DFT results

According to optB88-vdW//r2SCAN+rVV10, the reaction O-H* + Hf(NMe2)4 → O-Hf(NMe2)3* + HNMe2 (Hf(NMe2)4 = tetrakis(dimethylamido)hafnium) at a full inhibitor layer of methoxytrimethylsilane (bound by SiMe3(OMe) + H* → SiC3H9* + CH4O; 2.5 per nm²) on amorphous HfO2 surface bearing 6.7 OH groups per nm² (surface cell area 1.19 nm²) (remark: not checked against measurements; a surface atom is drawn up, over an unknown barrier; one patch of a glass that a learned potential made) has a ΔE_rxn (separated reactants → adsorbed products) of -0.83 eV and an energy of the separated products relative to the separated reactants of -0.36 eV.

At the PBEsol (partly with r2SCAN force constants) + T-matrix and Boltzmann transport level, W on C's site in 4H-SiC in P63mc (4H polytype, hexagonal (h) C site, neutral, W relaxed off the site, like an interstitial beside a vacancy, 1e20 defects/cm³) (remark: the same calculation in r2SCAN missed its lab check; from a small supercell, whose images affect the defect strongly) shows an avg. phonon-defect relaxation rate 1/τ_def (f = 2 THz) of 6.1 ns⁻¹, an avg. phonon-defect relaxation rate 1/τ_def (f = 3 THz) of 110 ns⁻¹, an avg. phonon-defect relaxation rate 1/τ_def (f = 4 THz) of 700 ns⁻¹, an avg. phonon-defect relaxation rate 1/τ_def (f = 6 THz) of 140 ns⁻¹, an avg. phonon-defect relaxation rate 1/τ_def (f = 8 THz) of 200 ns⁻¹ and an avg. phonon-defect relaxation rate 1/τ_def (f = 12 THz) of 190 ns⁻¹.